Computed values

## monoclinic HfO2 (P21/c), Lu on Hf's site next to interstitial Li, charge 0, atom: O with 1 Li at 1.81 Å, 2 Hf at 2.05 to 2.12 Å and 1 Lu at 2.21 Å, 1.8 Å from the defect
r2SCAN results
Bader charge of O (ground state): -1.36 e
change in the Bader charge of O (from the perfect crystal): -0.06 e

## α-cristobalite SiO2(101) with 4.9 single silanols per nm², surface O atom (bonded to Si, and to Zr of the adsorbate; 0.2 Å below the adsorbate-free surface's top heavy atom) beside the adsorbed product of the step O-Zr(C5H5)(NMe2)2* + O3 → O-Zr(NMe2)2(C5H5O3)* (earlier: ZrCp(NMe2)3 binds at O-H and loses NMe2 as HNMe2), coverage 0.61 per nm²
r2SCAN on r2SCAN+rVV10 geometries results
remark: the product may have lower forms
Bader charge of O (ground state): -1.50 e
Bader charge of O (with the core hole, counting its charge): -0.86 e

## monoclinic ZrO2 (P2_1/c, no. 14), hydrogen–hafnium complex (H_{i}–Hf_{Zr}), charge -1, atom: O with 1 Hf at 2.09 Å and 3 Zr at 2.14 to 2.32 Å, 2.1 Å from the defect
r2SCAN results
Bader charge of O (ground state): -1.34 e
change in the Bader charge of O (from the perfect crystal): 0.02 e

## monoclinic Ga2O3, titanium–indium complex (TiGa–InGa), q = +1, 6-fold coordinated Ga site, host Ga–O bond lengths 1.94–2.07 Å
r2SCAN results
Bader charge of O (one atom 3.3 Å from the defect's centre): -1.23 e
Bader charge of O (mean over 2 atoms 3.4 Å from the defect's centre): -1.30 e
Bader charge of O (one atom 3.5 Å from the defect's centre): -1.30 e
Bader charge of O (one atom 3.7 Å from the defect's centre): -1.29 e
Bader charge of Ga (one atom 4.1 Å from the defect's centre): 2.00 e
Bader charge of Ga (one atom 4.2 Å from the defect's centre): 2.00 e